Calculated properties

r²SCAN+rVV10 run on non-crystalline La2Si2O7, reaction La-O + H2S → La-SH + H-O of one molecule with one La-O bond, at one 2.64 Å bond picked for a low transition state and for a low product, with the attacked La bonded to 9 O, and the leaving O to 3 La at angles of 95° and 138° to the bond, before the molecule comes (remark: a learned potential made the glass) finished: Bader atomic charge Q of the attacked lanthanum centre = 2.23 e, Bader charge q(O) of the leaving atom = -1.31 e
LDA on r²SCAN+rVV10 geometries run on a shorted capacitor of polar (Pca21) HfO2 (001) between VO2-ended SrVO3(001) electrodes, 8 cation planes thick, cubic perovskite SrVO3 strained to fit the film, abrupt single-domain model, polarization counted from cubic fluorite (remark: the same calculation in HSE06 missed its lab check; the electrode is strained by up to 7.2%; an electrode reconstructed; sensitive to spin) finished: n-type Schottky barrier with polarisation pointing away from the interface = 2.04 eV, φBn at the interface where P points from the film into the electrode = 2.85 eV, depth of the valence-band maximum below the electrode Fermi level (P away from the interface) = 2.29 eV, p-type SBH (polarization into the interface) = 1.49 eV
r²SCAN run on 4H-SiC (P63mc), vanadium (V, which isn't a vacancy) on Si's site next to a vacancy of C, on the hexagonal site of C and the hexagonal site of Si, net spin 0 μB at charge -1 and 1 μB at charge -2, in a metastable form at charge -2 (remark: this method missed its lab check) finished: double acceptor level (-2/-1) above Ev = 2.49 eV, double acceptor level (-2/-1) below Ec = 0.12 eV
r²SCAN molecular dynamics run on hydroxylated monoclinic HfO2(-111), 2.3 terminal and 2.3 bridging OH groups per square nanometre, after 4.6 OH-to-fluorine exchanges per square nanometre, one impact of a neutral 25 eV Ar atom, incident along the normal, on a line that passes 1.81 Å from O 0.2 Å below the top and 0.91 Å from O 1.0 Å below the top, slab at 0 K, depths below the host's highest atom, negative above it (remark: one trajectory, not a mean) finished: projectile kinetic energy at 1.2 fs = 25.03 eV, projectile kinetic energy at 7.1 fs = 25.06 eV, projectile kinetic energy at 13 fs = 24.98 eV, projectile kinetic energy at 18.9 fs = 24.16 eV, projectile kinetic energy at 24.9 fs = 20.08 eV, projectile kinetic energy at 32.8 fs = 6.90 eV
r²SCAN+rVV10 run on rearranged hydroxyl-terminated (OH) hexagonal La2O3(0001) slab after HF adsorption at 6.7 molecules nm⁻², 1.20 nm² cell (remark: a rebuilt layer, which a real surface needn't reach; from a provisional projection) finished: mean ICOHP per surviving O–La back bond on the modified surface (lifted surface O bonded to 1 of the added H atoms) = -2.38 eV
r²SCAN run on H_i near the Si3N4/GaN interface, both polar faces of GaN, 2.5 Å into the GaN from interface 2, the N face, (000-1), of GaN against Si3N4, bonded to 1 N at charge +1, bonded to 2 Ga at charge -1, Fermi level at the VBM of GaN, against H2 molecules (remark: one site in one model; the H stays a proton, with its electrons on the stack's own atoms; not checked against measurements) finished: formation energy of the 0 charge state = 1.70 eV
DD-PBE0 on HSE06 geometries run on h-BN (P63/mmc), C on N's site next to O on N's site, at the measured lattice, charge +1, spin 1/2, about Cs symmetry, nucleus: C with 3 B at 1.49 to 1.52 Å, part of the defect and with the most spin finished: A_iso(¹³C) = 29.6 MHz, anisotropic ¹³C HFC A_aniso (A∥ = A_iso + 2A_aniso) = 54.4 MHz, spin-up minus spin-down electron count in the atom's Voronoi cell = 0.603 electrons
rev-vdW-DF2 run on subsurface hydrogen occupying an interstitial position in Pd(111), the most weakly bound atom of an adsorbed layer of 10.1 H atoms/nm² (6 per cell), with the others left on the surface, most stable site up to 2.15 Å deep finished: signed vertical distance of H above the clean slab's top atoms = -0.84 angstrom, nearest-neighbor H–Pd distance = 1.85 angstrom, nearest-neighbor H–H distance between this atom and the rest of the layer = 3.27 angstrom, Bader net atomic charge Q(H) = -0.01 e
HSE06 run on Al8SbAs7 (F-43m), Pb on Al's site, an ordered alloy, on the 16e site with 4 As neighbours at a mean 2.48 Å (remark: this method missed its lab check) finished: most positive thermodynamically stable charge state = 1 e
rev-vdW-DF2 run on the reaction COH* → OH* + C* on Al/Cu-terminated η2-CuAl(001) (axes b < c < a) finished: d(C–O) at the transition state for the bond being cleaved = 1.92 angstrom, transition-state imaginary-mode wavenumber with immobile slab atoms, sign dropped = 280 cm⁻¹, Bader charge on the adsorbate in the transition state (net) = -2.03 e, zero-point vibrational energy correction to the forward reaction barrier = -0.04 eV
LC-ωPBE run on Si dangling bond, Si_3 backbonds, near the SiO2/Si0.75Ge0.25(001) interface with Si0.75Ge0.25 pseudomorphic to Si, 0.8 Å into the Si0.75Ge0.25 from interface 2, total charge 0, reaction: Si• + HF → Si-F + H (remark: one path at one site in one model; not checked against measurements) finished: total-energy change from separated reactants to separated products = 0.28 eV
r²SCAN+rVV10 run on GaN(10-10), with one OH on each top Ga and one H on each top N, after replacing 6.1 OH per nm² by F, removal of one surface atom as GaF3(g), 0.99 nm² cell (remark: not checked against measurements; an upper bound) finished: lowest removal energy found among the sites, with any ligands supplied by the surface = 7.24 eV